{"compound": "NbMnAu2", "space_group": "P4/mmm", "method": "r²SCAN", "slope of ln(magnetic moment) vs. ln(volume)": 0.45, "K [GPa]": 150}
{"compound": "Li2AcUF8", "space_group": "I-4", "method": "r²SCAN+U", "magnitude of the U spin magnetic moment with spin-orbit coupling [μ_B]": 2.43, "total spin mag. moment incl. SO coupling [μB per formula unit]": 2.90}
{"compound": "BiMg2GaO6", "space_group": "R3", "method": "r²SCAN", "Ga–O nearest-neighbor distance [angstrom]": 1.94, "Mg–O nearest-neighbor distance [angstrom]": 2.03, "Bi–O nearest-neighbor distance [angstrom]": 2.07}
{"compound": "Na3SbO3", "space_group": "I-43m", "method": "r²SCAN", "valence-band separation E_v1 − E_v2 [eV]": 0.00}